Crystal; Space group; Case; Theory; Remark; E_form [eV]
tetragonal Hf2TiTaN; #123; neutral point defect V_Ta, 40-atom cell, from the pure elements; PET-OMat-S (machine-learned potential); -; 1.35
cubic Hf2Pd; #227; neutral point defect Pd_Hf (14-fold site), 24-atom cell, Hf-rich; PBEsol; -; 0.84
NaCaCrH6; F-43m; neutral Ca vacancy, 36-atom cell, from the pure elements; HSE06; doubtful: it includes the strain energy of another functional's geometry; 7.60
orthorhombic Sc4PdGa3; #25; neutral point defect C_i, 32-atom cell, from the pure elements; optB88-vdW; doubtful: it includes the strain energy of another functional's geometry; -0.18
Ga4Al3As6Sb; Cm; neutral Al vacancy (site 1 of 3), 56-atom cell, from the pure elements; LDA; doubtful: it includes the strain energy of another functional's geometry; 3.14
tetragonal ordered In0.5Al0.5As0.5Sb0.5; #115; neutral point defect V_As, 32-atom cell, from the pure elements; MS0; doubtful: it includes the strain energy of another functional's geometry; 3.13
orthorhombic Fe2Co2PtNi3; #25; neutral point defect V_Pt, 32-atom cell, from the pure elements; PBEsol; -; 2.28
rhombohedral Zn3Ga2Se6; #146; neutral point defect V_Zn, 44-atom cell, from the pure elements; MACE-MPA-0 (machine-learned potential); -; 2.45
Sr3YPt8; Cm; neutral Pt vacancy (site 1 of 4), 36-atom cell, from the pure elements; PBEsol; -; 2.34
rhombohedral Na2AgTlF6; #146; neutral point defect Tl_Ag, 40-atom cell, from the pure elements; LDA; doubtful: it includes the strain energy of another functional's geometry; -1.91
hexagonal Mg2Ge3O8; #186; neutral point defect Li_i, 26-atom cell, from the pure elements; SevenNet-0 (machine-learned potential); -; -1.16
Ga3PAs2; Pm; neutral P interstitial, 24-atom cell, from the pure elements; SCAN; doubtful: it includes the strain energy of another functional's geometry; 3.57
monoclinic Hf4Ta2Al3C3; #15; neutral point defect V_Al (site 1 of 2), 24-atom cell, from the pure elements; PET-OMat-S (machine-learned potential); -; 2.63
Y2AgAl8; P4/mmm; neutral Y vacancy, 33-atom cell, from the pure elements; optB88-vdW; doubtful: it includes the strain energy of another functional's geometry; 1.86
orthorhombic CdZn6O7; #44; neutral point defect V_O (site 3 of 4), 28-atom cell, from the pure elements; vdW-DF2; doubtful: it includes the strain energy of another functional's geometry; 3.22
monoclinic ordered Sn0.125Ge0.875; #12; neutral point defect V_Ge (site 1 of 5), 32-atom cell, Ge-rich; HSE06; doubtful: it includes the strain energy of another functional's geometry; 2.52
orthorhombic WIrRh2; #38; neutral point defect Ir_W (site 2 of 2), 32-atom cell, from the pure elements; TM; doubtful: it includes the strain energy of another functional's geometry; 1.64
tetragonal Ir2ZnAl; #123; neutral point defect V_Ir, 32-atom cell, from the pure elements; r2SCAN+D3(BJ)-ATM; doubtful: it includes the strain energy of another functional's geometry; 1.89
cubic LuNi4Cd; #216; neutral point defect V_Lu, 24-atom cell, from the pure elements; HSE06; doubtful: it includes the strain energy of another functional's geometry; 4.23
monoclinic MgZrGe2O7; #5; neutral point defect O_i, 33-atom cell, from the pure elements; LDA; doubtful: it includes the strain energy of another functional's geometry; 2.06
monoclinic ordered Ga0.625Al0.375As0.75Sb0.25; #6; neutral point defect Ga_Sb (next to 1 Al and 3 Ga), 32-atom cell, from the pure elements; N12; doubtful; 1.41
La2CuGa4Al3; P-4m2; neutral La vacancy, 30-atom cell, from the pure elements; PET-OMat-S (machine-learned potential); -; 3.36
monoclinic MgZn5O6; #6; neutral point defect F_i, 24-atom cell, from the pure elements; SCAN+rVV10; doubtful: it includes the strain energy of another functional's geometry; -0.37
Zr2AgZn6; P6/mmm; neutral Zr-on-Zn antisite, 27-atom cell, from the pure elements; r2SCAN; -; 0.97
monoclinic Pt5Sn; #12; neutral point defect V_Pt (site 3 of 3), 36-atom cell, Pt-rich; PBEsol; -; 0.61
monoclinic CdHg2Zn3Te6; #8; neutral point defect V_Zn (site 1 of 3), 36-atom cell, from the pure elements; HSE06; doubtful: it includes the strain energy of another functional's geometry; 3.08
triclinic Mg2CuTeO6; #1; neutral point defect V_O (site 5 of 6), 30-atom cell, from the pure elements; r2SCAN; -; 3.54
Nb13Au3; Amm2; neutral Au vacancy (next to 3 Au and 11 Nb), 32-atom cell, Nb-rich; r2SCAN+SOC; doubtful: it includes the strain energy of another functional's geometry; 2.24
pyrochlore Lu2Ir2O7; -; neutral point defect Lu_Ir, 44-atom cell, from the pure elements; LDA; doubtful: it includes the strain energy of another functional's geometry; -6.45
monoclinic Ti3CuGa3; #12; neutral point defect V_Ti (next to 3 Cu, 6 Ga and 4 Ti), 42-atom cell, from the pure elements; PBEsol; -; 2.24
triclinic Ta3WMo8; #1; neutral point defect V_Ta (site 2 of 3), 24-atom cell, from the pure elements; PET-OMat-S (machine-learned potential); -; 3.89
In4GaAs5; I-4m2; neutral As vacancy (site 1 of 3), 30-atom cell, from the pure elements; HSE06; doubtful: it includes the strain energy of another functional's geometry; 3.12